DFT results

Within optB88-vdW, Bi substituting for Pb (next to 4 S and 2 Se) in PbSnSSe (P2/m) (1 in 8) is found to have a calculated electronic gap between occupied and empty levels of 0.000 eV.
A neutral P-site vacancy in In3AlN2P2 (Amm2) (32-atom supercell) was studied in HISS, where its calculated electronic gap between occupied and empty levels equals 0.000 eV.